First-principles data

crystal & space group & case & theory & remark & static ε$_{r}$ & lab value \\
\hline
Ca3 F2 Sn1 & Cmcm, orthorhombic & +1.6% biaxial strain in the (001) plane, other dimensions held & r2SCAN & doubtful & 23 & - \\
InPS3Se & P1 & - & r2SCAN & - & 9 & - \\
Bi1 In1 O8 Ta2 & P$\bar{1}$, triclinic & - & PBEsol & - & 38 & - \\
ordered Cs$_{0.2}$K$_{0.8}$Cl & Immm, orthorhombic & on the lattice of CsRb4Cl5 & PBEsol & - & 10 & - \\
CaTi2O4-type magnesium aluminate & - & +1% uniaxial strain along [001] & r2SCAN & - & 14 & unstrained MgAl2O4 (spinel, Fd-3m): static permittivity 8.6 (at 1 MHz) \\
Br1 Cl1 O2 Y2 & P4mm, tetragonal & - & SOGGA & - & 15 & - \\
LaInS2 & R-3m & - & PBEsol & - & 29 & - \\
barium aluminate & P6$_{3}$22, hexagonal & +3.6% shear strain between [1-100] and [0001] & PBEsol & - & 12 & - \\
Li1 N1 S1 Th1 & R$\bar{3}$m, rhombohedral & on the lattice of LiThNSe & PBEsol & - & 19 & - \\
As1 Mg1 P7 Sr4 & Cm, monoclinic & - & r2SCAN & - & 16 & - \\
Ca1 O5 Pb1 Zr1 & P$\bar{1}$, triclinic & +2.4% uniaxial strain along [100] & PBEsol & - & 44 & - \\
Ba2 Bi1 Nb1 O6 & C2/m, monoclinic & +1.6% uniaxial strain along [001] & PBEsol & - & 176 & - \\